Simulation summary

SevenNet-l3i5 (machine-learned potential) predicts that LaTeO [Cmce, No. 64] has an elastic Debye temperature of 243.4 K.
PET-MAD-S 1.6 (machine-learned potential) gives Cd3Zn3SeSTe4 [Pm, No. 6] (1 + 1 superlattice) an elastic Debye temperature of 200.0 K.
SevenNet-0 (machine-learned potential) gives SrCaAu2Bi2 [P3m1] (1 + 1 superlattice) an elastic Debye temperature of 127.8 K.
SevenNet-0 (machine-learned potential) predicts that Ca2PN3 [Cmc21, No. 36] has an elastic Debye temperature of 565.0 K.
PET-OMat-S (machine-learned potential) gives ZrNbC [P3m1, No. 156] (1 + 1 superlattice) an elastic Debye temperature of 372.5 K.
SevenNet-0 (machine-learned potential) predicts that Cr2FeGa [Immm, No. 71] has an elastic Debye temperature of 437.3 K.
MACE-MPA-0 (machine-learned potential) gives NiIrGe2 [Pmc21] (1 + 1 superlattice) an elastic Debye temperature of 321.1 K.
SevenNet-l3i5 (machine-learned potential) predicts that Li2MnBr2Cl2 [Cmmm, No. 65] (1 + 1 superlattice) has an elastic Debye temperature of 227.4 K.
PET-OMAD-S (machine-learned potential) predicts that Ba2CaMgPb2 [Pmc21] (1 + 1 superlattice) has an elastic Debye temperature of 176.0 K.
PET-OMat-S (machine-learned potential) gives Rh5Pb [Cmmm, No. 65] an elastic Debye temperature of 324.4 K.
r2SCAN meta-GGA gives ordered Mg0.5Zn0.5S [P3m1, No. 156] (2 + 2 superlattice) an elastic Debye temperature of 354.4 K.
SevenNet-l3i5 (machine-learned potential) predicts that ScHf2P [Cmcm, No. 63] has an elastic Debye temperature of 248.2 K.